Calculated properties

According to DFT (r2SCAN), substitutional Al on the Ge site (Al<sub>Ge</sub>) (site 2 of 2) in monoclinic Zr<sub>3</sub>Ge<sub>3</sub>N<sub>8</sub> (C2) (site fraction 1/6) has a net spin moment of the cell of 1 μB and a largest spin moment on one atom of 0.135 μB.
According to DFT (PBEsol), a neutral In vacancy (V<sub>In</sub>) (site 1 of 3) in trigonal In<sub>3</sub>Ga<sub>2</sub>AlN<sub>6</sub> (P3m1) (36-site supercell) has a net spin moment of the cell of 2.902 μB and a largest spin moment on one atom of 0.488 μB.